Computed values

tetragonal Ag-Zn-Al compound Ag₅Zn₄Al (110) in P4/mmm, No. 123; r²SCAN; workfunction 4.64 eV
hexagonal Mg-Tl compound Mg₂Tl (303̄2) in P6̄2m, No. 189; r²SCAN; workfunction 3.73 eV
Ti3Cu2O in P4132, (100) surface; r²SCAN+rVV10; workfunction 3.85 eV
trigonal holmium nitride (Ho₃N₂) in P3̄m1, No. 164, (0001) surface; r²SCAN; workfunction 4.15 eV
Pd20Te7 in R-3, (0001) surface; r²SCAN+rVV10; workfunction 4.70 eV
rhombohedral yttrium zirconium nitride (Y₃ZrN₄) in R3̄m, No. 166, (011̄8) surface; r²SCAN; workfunction 1.87 eV
orthorhombic Hf-Ir-Zn compound HfIrZn (021) in Cmcm, No. 63; r²SCAN; workfunction 3.61 eV
hexagonal Zr-In-Bi compound Zr₁₀In₃Bi₃ (101̄2) in P6̄2m, No. 189; r²SCAN+rVV10; workfunction 4.06 eV
orthorhombic Pr-In-Sn compound Pr₃In₂Sn₃ (221) in Cmcm, No. 63; r²SCAN; workfunction 3.89 eV
MnIrSi in Pnma, (101) surface; r²SCAN; workfunction 4.33 eV
MoCoB2 in Pnma, (102) surface, no spin; GGA-PBEsol; workfunction 4.16 eV
CuAl2-type iron distannide (101); r²SCAN; workfunction 4.29 eV
monoclinic zirconium nickel germanide (Zr₂NiGe₂) in C2/m, No. 12, (112) surface, spin polarization neglected; r²SCAN; workfunction 4.38 eV
monoclinic Fe-Co compound Fe₃Co₇ (310) in C2/m, No. 12; r²SCAN+rVV10; workfunction 4.54 eV
tetragonal B2 C2 La1 (001) in P4/mbm, No. 127; r²SCAN; workfunction 2.52 eV
monoclinic yttrium molybdenum germanide (Y₂Mo₃Ge₄) in P2₁/c, No. 14, (111̄) surface; r²SCAN; workfunction 4.30 eV
cubic strontium platinum silicide (SrPtSi) in P2₁3, No. 198, (110) surface; r²SCAN+rVV10; workfunction 2.53 eV
orthorhombic La-Co-Tl-Sn compound La₃Co₂TlSn₆ (021) in Cmmm, No. 65; r²SCAN+rVV10; workfunction 3.19 eV
tetragonal iron germanide (Fe₄Ge) in I4/m, No. 87, (231) surface; r²SCAN; workfunction 4.40 eV
cubic ruthenium silicide (Ru₃Si₇) in Im3̄m, No. 229, (321) surface; r²SCAN; workfunction 4.62 eV
hexagonal hafnium selenide (HfSe) in P6̄m2, No. 187, (0001) surface; r²SCAN+rVV10; workfunction 4.95 eV
Hf3NbC2N2 in R-3m, (01-18) surface; r²SCAN; workfunction 2.69 eV
B2 ScPt (211); r²SCAN; workfunction 3.42 eV
orthorhombic tungsten rhenium cobalt boride (WReCoB₂) in Imm2, No. 44, (110) surface, spin polarization neglected; r²SCAN; workfunction 4.93 eV
cubic calcium magnesium oxide (Ca₃MgO) in Pm3̄m, No. 221, (210) surface; r²SCAN; workfunction 2.93 eV
orthorhombic lanthanum indium nitride (La₂InN) in Cmcm, No. 63, (150) surface; r²SCAN; workfunction 2.87 eV
cubic Nb-W compound NbW₃ (211) in Fm3̄m, No. 225; r²SCAN+rVV10; workfunction 4.19 eV
orthorhombic N4 O1 Ti5 (001) in Immm, No. 71; r²SCAN; workfunction 2.23 eV
Ta6Mo in C2/m, (112) surface; r²SCAN; workfunction 4.79 eV
Pt3Te2 in R32, (10-10) surface; r²SCAN; workfunction 4.86 eV
RuIr2 in P-3m1, (0001) surface; r²SCAN; workfunction 5.28 eV
orthorhombic Pd-Cd compound PdCd₆ (101) in Cmcm, No. 63; r²SCAN; workfunction 4.10 eV